HSE06+D3(BJ) run on monoclinic C₁₄H₁₈Ag₂Cl₄P₂ (C2/m, No. 12) finished: calculated band gap = 0.90 eV
B3LYP run on monoclinic PbMgAsO₄F (C2/c, No. 15) finished: calculated band gap = 5.13 eV
HSE run on cubic LuNbCo₄ (F4̄3m, No. 216) finished: calculated band gap = 0.00 eV
HSE run on Cs2MnCl4 (I4/mmm) (remark: not the ground state) finished: calculated band gap = 4.48 eV
MS1 run on rhombohedral CaCo₃SiGe₃O₁₂ (R3̄, No. 148) finished: calculated band gap = 2.01 eV
HSE run on monoclinic Na₃Mn₂BiO₆ (C2/m, No. 12), at 10 GPa finished: calculated band gap = 2.33 eV
HSE run on tetragonal Pu₃Sn (P4mm, No. 99), +1.5% (100) biaxial strain finished: calculated band gap = 0.00 eV
HSE run on CuN3 (I41/amd) finished: calculated band gap = 1.98 eV; vs lab value: CuN3 (I41/a): band gap = 4.17 eV